Calculated properties

formula  symmetry  case  functional  remark  result
dissociation of adsorbed Ru(dmbd)(CO)$_3$ into adsorbed Ru(CH$_3$C(CH)C(CH$_2$)CH$_3$)(CO)$_3$ and adsorbed H on Ru(0001) carrying 3.8 preadsorbed CO per nm²  -  1.59 nm² cell, dmbd: 2,3-dimethylbutadiene  harmonic transition-state theory on rev-vdW-DF2  this method missed its lab check on clean surfaces' barriers; a ligand is bound by another atom than usual; an adsorbed state may be short-lived; may be too fast, as any rise to the separated fragments isn't counted  log10 k$_f$(200 °C) in s⁻¹ 10.7; log10 k$_f$(300 °C) in s⁻¹ 11.1; log10 k$_f$(400 °C) in s⁻¹ 11.5
orthorhombic Si$_2$CN$_4$ (silicon carbodiimide nitride)  Aea2  substitutional iridium impurity at the silicon site  r²SCAN with HSE06 band edges  spin-orbit coupling matters here, and is left out; less sure for a partly filled d or f shell; an unsure finite-size correction; the carriers may be the host's own; a charge may not be stable; the host's gap may be too narrow  (−3/−2) triple acceptor level above the valence band 4.76 eV; (−3/−2) triple acceptor level below the conduction band 1.01 eV
aqueous first transition state for cleaving the Al-P bond of Al(OH)$_2$(H$_2$O)-PH$_2$ (an AlP cluster) by acid hydrolysis involving H$_3$O⁺  -  3 further explicit waters, etchant at 1 mol/L, hydrolysis; at this point: 2 H transfers  B3LYP-D4/C-PCM  -  distance between the central Al and the leaving P 2.384 Å; imaginary frequency (absolute value) 1147 1/cm
TaSi2  P6222  free-standing 0.22 nm thick (0001) film, 1 atomic layer  PBEsol on rescaled r²SCAN geometries  the relaxation wasn't fully converged  largest local magnetic moment on any atom 0.74 Bohr magnetons; minimum local magnetic moment (negative if antiparallel to the largest) 0.00 Bohr magnetons; sum of local magnetic moments per 3-atom cell 0.74 Bohr magnetons